Computed values

Within r²SCAN+SOC, Ni substituting for Fe (site 2 of 2) in Fe4Pt5Pd (space group P4/mmm) (25% Ni) is found to have a near-Fermi-level density of states (DOS, window half-width ≈ 0.4 eV) of 0.814 states/eV per atom, a total magnetic moment per cell of 12.44 μB, a maximum atom-resolved spin moment of 3.282 μB and a maximum absolute site-resolved orbital moment m_orb of 0.072 μB.

Neutral v_Zn (site 3 of 3) in Sn3Zn4AuSr2 (space group P-4m2) (pure-element reservoirs, 30-atom supercell) was studied in PBEsol, where its formation energy equals 0.44 eV.

Within r²SCAN+SOC, L12 Sn3U (remark: not the ground state; doubtful) is found to have a magnetic moment of 0.48 μ_B/atom.

a Co3Ta(100) slab (space group I4/mmm) (3.6 Å thin film) was studied in PBEsol, where its avg. NN distance rNN equals 2.344 angstrom, its film thickness measured between the outermost atomic centers equals 2.170 angstrom and its minimum distance between any two atoms equals 2.290 angstrom.

Within r²SCAN+SOC, La_Ba (12-fold site) in Ba4As (space group R-3m) (sublattice concentration 1/28) (remark: doubtful: it includes the strain energy of another functional's geometry) is found to have a substitution energy E_sub of 1.18 eV.

Within HSE06, a BiAu4Pd5(110) slab (space group P4/mmm) (7.1 Å thin film) is found to have a near-Fermi-level density of states (DOS, window half-width ≈ 0.2 eV) of 0.345 states/eV per atom.

Within HSE06, the (100) surface of Cd4HgS4Te (space group Imm2) (8.5 Å film) is found to have an avg. NN distance rNN of 2.524 angstrom, a film thickness measured between the outermost atomic centers of 7.020 angstrom and a minimum distance between any two atoms of 2.478 angstrom.

Co2VSiGe (space group Cmcm) was studied in PET-OMat-S (machine-learned potential), where its transverse wave speed cT in a polycrystalline solid equals 2.194 km s⁻¹ and its θD^el equals 313.9 K.

A two-dimensional structure of ordered Hf0.5Zr0.5Se0.5Te1.5 (space group Cm) (2L) was studied in rVV10, where its electron work function equals 4.95 eV.

Neutral N_i in InTi3N (space group Cmmm) (pure-element reservoirs, 30-atom supercell) was studied in r2SCAN, where its formation energy equals -1.42 eV.

Within PET-MAD-S 1.6 (machine-learned potential), ScCuB (space group Cmcm) is found to have an enthalpy of formation of -0.54 eV/atom.

Within PBEsol, NiTiSc (space group Pnma) is found to have a θD^el of 369.1 K.